According to PBE+D3(BJ), In$_6$Te$_2$Se$_3$S [No. 8] has a directionally averaged hole effective mass (harmonic mean) of 0.133 m_0. According to DFT-r2SCAN, ordered Ba0.5Sr0.5HfO3 [P4/mmm] (remark: doubtful) has a directionally averaged hole effective mass (harmonic mean) of 1.256 m_0. According to LAK, CdAlGaSe$_4$ [No. 82] (remark: doubtful) has a directionally averaged hole effective mass (harmonic mean) of 0.491 m_0. At the PBE+D4 level, a freestanding sheet of BiSbS$_2$I$_2$ [No. 31] (1 layer thick) shows a directionally averaged hole effective mass (harmonic mean) of 0.966 m_0. At the DFT (LDA) level, CsRbPdHgI6 [I-4m2] (remark: doubtful) shows a directionally averaged hole effective mass (harmonic mean) of 1.267 m_0. According to PBE+D3, a freestanding sheet of Sn$_3$ZnO$_4$ [No. 38] (2L) has a directionally averaged hole effective mass (harmonic mean) of 1.145 m_0. According to DFT (LDA), ScInGa4Al6N12 [P1] (remark: doubtful) has a directionally averaged hole effective mass (harmonic mean) of 0.689 m_0. According to DFT (LDA), TaNbCl$_8$ [No. 5] (remark: doubtful) has a directionally averaged hole effective mass (harmonic mean) of 8.551 m_0. According to DFT-r2SCAN, K8Ag2Au2Bi3Sb [Cm] has a directionally averaged hole effective mass (harmonic mean) of 1.240 m_0. According to DFT-PBE, Ag4TiS4 [I-42m] has a directionally averaged hole effective mass (harmonic mean) of 1.280 m_0. At the DFT (LDA) level, Al$_4$AsP$_3$ [No. 6] shows a directionally averaged hole effective mass (harmonic mean) of 0.209 m_0, a max. Γ phonon freq. (computed cell) of 454.6 cm^-1 and a mixing enthalpy with respect to R-3m AlP and R-3m AlAs of 10.96 meV/atom. According to r2SCAN+rVV10, a sheet of BiSb5Se2Te7 [Cm] (1 layer) has a directionally averaged hole effective mass (harmonic mean) of 0.404 m_0.